Computed values

MgTiFe4 (space group F-43m), neutral Ti-on-Mg antisite, 24-atom cell by r²SCAN (remark: doubtful) -> average outward movement of the atoms coordinating the defect site -0.007 angstrom, maximum host-atom displacement 0.011 angstrom
ordered Na$_{0.5}$Li$_{0.5}$MnCl$_{3}$ (space group R3) by WC (remark: doubtful: it includes the strain energy of another functional's geometry) -> mixing energy relative to NaMnCl$_{3}$ and LiMnCl$_{3}$ in the R$\bar{3}$ structure 2.985 meV/atom
Nb$_{2}$W$_{3}$Mo$_{4}$ (11$\bar{2}$0) surface (space group P$\bar{3}$m1), 8.9 Å film by HSEsol -> electron work function 4.68 eV
ordered Mg$_{0.25}$Cd$_{0.25}$Zn$_{0.5}$Te (11$\bar{2}$0) surface (space group P3m1), 6.6 Å film by vdW-DF2 -> ionization energy 5.82 eV
Sr2OsH6 (space group Fm-3m), (110) surface, 8.0 Å film by HSE06 -> film thickness t from the outermost nuclear positions 7.602 angstrom, smallest interatomic separation 1.722 angstrom
Sr$_{2}$FeO$_{3}$ (space group Immm), neutral interstitial Kr atom, 30-atom cell by r²SCAN (remark: doubtful) -> net magnetic moment of the simulation cell (spin only) 20 μB
ZrTi$_{2}$N$_{4}$ (space group Cmcm) by optB88-vdW (remark: doubtful: it includes the strain energy of another functional's geometry) -> formation enthalpy -1.81 eV per atom
In$_{7}$P$_{4}$As$_{3}$ (space group R3m), Ru at the In position (site 1 of 7), 1 in 21 by HSE06 -> calculated HOMO-LUMO energy gap ΔE$_{HL}$ 0.000 eV
TaNi3Al2 (space group P4/mmm) by TM (remark: doubtful: the average over energy may be far from the value at the Fermi level itself, and can even change the other way) -> DOS near E$_{F}$ (about ±0.4 eV) 0.667 states/eV per atom
ordered In$_{0.25}$Ga$_{0.75}$Se$_{0.875}$S$_{0.125}$ (space group P3m1), Cl at the Se position (site 3 of 7), 1 in 21 by DD-PBE0 -> calculated HOMO-LUMO energy gap ΔE$_{HL}$ 0.000 eV, largest local magnetic moment (spin contribution) 0.071 μB
IrCuZnGa (space group I-4m2), (100) surface, 3.8 Å film by HSE12 (remark: doubtful) -> electron work function 4.21 eV
Cs2NaYCl6 (space group Fm-3m), neutral Cl vacancy, 30-atom cell by r²SCAN -> net magnetic moment of the simulation cell (spin only) 1 μB, largest local magnetic moment (spin contribution) 0.224 μB